First-principles data

- Hf3Ti2Sb3 (P6_3/mcm, hexagonal): r²SCAN absorption of a small sphere in water (400 to 700 nm) 14 μm²/μm³, absorption of a small sphere in water (700 to 1350 nm) 5.5 μm²/μm³
- Ba3ScTe5 (P6_3/mcm, hexagonal): r2SCAN+rVV10 absorption of a small sphere in water (400 to 700 nm) 7.6 μm²/μm³, absorption of a small sphere in water (700 to 1350 nm) 8.5 μm²/μm³
- LaNbMnGe2 (I-4m2): r²SCAN absorption of a small sphere in water (400 to 700 nm) 14 μm²/μm³, absorption of a small sphere in water (700 to 1350 nm) 5.2 μm²/μm³
- MgRh2Ga2 (P4/mbm, tetragonal): r²SCAN absorption of a small sphere in water (400 to 700 nm) 17 μm²/μm³, absorption of a small sphere in water (700 to 1350 nm) 7.3 μm²/μm³